Simulation summary

Rb4YAc3O8 (R-3m); DFT-r2SCAN; electron DOS mass m_de: 0.43 m₀; effective density of states at the conduction band edge at 300 K: 7e+18 cm⁻³; energy offset of the second conduction band from the first: 0.09 eV; hole effective mass: 1.5 m₀; DOS effective mass m*_DOS (holes): 2.5 m₀; N_v at 300 K: 9.7e+19 cm⁻³
Ag2CdSnSe2S2 (C2); r2SCAN+rVV10; electron DOS mass m_de: 0.092 m₀; effective density of states at the conduction band edge at 300 K: 7e+17 cm⁻³; energy offset of the second conduction band from the first: 2.16 eV; hole effective mass: 0.82 m₀; DOS effective mass m*_DOS (holes): 1.5 m₀; N_v at 300 K: 4.8e+19 cm⁻³
Fr2MoF5 (P4/mmm); r2SCAN+U; electron DOS mass m_de: 0.52 m₀; effective density of states at the conduction band edge at 300 K: 9.5e+18 cm⁻³; separation between the lowest conduction band and the next one of the same spin: 0.07 eV; DOS effective mass m*_DOS (holes): 16 m₀; N_v at 300 K: 1.6e+21 cm⁻³; VB1–VB2 splitting in the spin channel of the VBM: 0.37 eV
Li5PS4Cl2 (Amm2); DFT-r2SCAN; electron DOS mass m_de: 1.6 m₀; effective density of states at the conduction band edge at 300 K: 5e+19 cm⁻³; energy offset of the second conduction band from the first: 1.08 eV; hole effective mass: 1.5 m₀; DOS effective mass m*_DOS (holes): 2.6 m₀; N_v at 300 K: 1.1e+20 cm⁻³
Rb2NpF6 (P-31m); DFT-r2SCAN; electron DOS mass m_de: 26 m₀; effective density of states at the conduction band edge at 300 K: 3.3e+21 cm⁻³; separation between the lowest conduction band and the next one of the same spin: 0.22 eV; ΔE from CBM to opposite-spin CBM: 0.23 eV; DOS effective mass m*_DOS (holes): 34 m₀; N_v at 300 K: 5e+21 cm⁻³
Na6O(PO4)I (F-43m); DFT-r2SCAN; electron DOS mass m_de: 0.42 m₀; effective density of states at the conduction band edge at 300 K: 6.8e+18 cm⁻³; energy offset of the second conduction band from the first: 2.51 eV; DOS effective mass m*_DOS (holes): 45 m₀; N_v at 300 K: 7.5e+21 cm⁻³; splitting of the top two valence bands: 0.00 eV
CaZr(BO3)2 (calcium zirconium borate) (R-3); DFT-r2SCAN; electron DOS mass m_de: 4.4 m₀; effective density of states at the conduction band edge at 300 K: 2.3e+20 cm⁻³; energy offset of the second conduction band from the first: 0.34 eV; hole effective mass: 2.4 m₀; DOS effective mass m*_DOS (holes): 5.1 m₀; N_v at 300 K: 2.9e+20 cm⁻³
SrBiCuS3 (P21/m); DFT-r2SCAN; electron DOS mass m_de: 1.3 m₀; effective density of states at the conduction band edge at 300 K: 3.7e+19 cm⁻³; energy offset of the second conduction band from the first: 0.34 eV; hole effective mass: 1.6 m₀; DOS effective mass m*_DOS (holes): 5.2 m₀; N_v at 300 K: 3e+20 cm⁻³